| crystal | space group | case | theory | result |
|---|---|---|---|---|
| 4H-SiC | P63mc | F on C's site next to Ti on Si's site, 4H polytype, charge 0, spin 1/2, on the hexagonal site of Si and the quasi-cubic site of C, about Cs symmetry | r²SCAN on HSE06 geometries | total net spin on carbon atoms 0.15 electrons; total net spin on fluorine atoms 0.06 electrons; total net spin on silicon atoms 0.30 electrons; total net spin on titanium atoms 0.48 electrons |
| C | Fd-3m | Cd on a lattice site (CdC), q = 0, S = 1, approx. C3v | DFT-HSE06 | total net spin on carbon atoms 1.78 electrons; total net spin on cadmium atoms 0.22 electrons |